Computed values

Ge(100)-(2×1) slab with one OH at the same end of every dimer in a row and one H at the opposite end, surface Ge atom (bonded to O and 2 Ge, and to O of the adsorbate; 1.6 Å below the adsorbate-free surface's top heavy atom) beside reacted RuO4 (turned into HO4Ru (with H from the slab, on Ge)), at a coverage of 0.78/nm² by r²SCAN ΔSCF on r²SCAN+rVV10 geometries (remark: its lab check passed, but had no case like this; a 3p hole stands in for the 3d one; other products may be lower) -> Ge 3d5/2 binding energy (referenced to the vacuum level of the adsorbate-free surface, calibrated to one measured line) 34.87 eV, Ge 3d5/2 BE shift from the substrate signal 1.02 eV, initial-state part of BE(Ge 3d5/2) − BE(substrate Ge 3d5/2) 0.51 eV, ΔBE_final(Ge 3d5/2) vs. substrate peak 0.51 eV